Calculated properties

We ran CCSD(T) with measured sublimation enthalpies on the reaction WBr5(g) + 5/3 Al(CH3)3(g) → W(s) + 5/3 AlBr3(g) + 5/2 C2H6(g) and found that its ΔH$_{rxn}$(298 K) is -6.26 eV.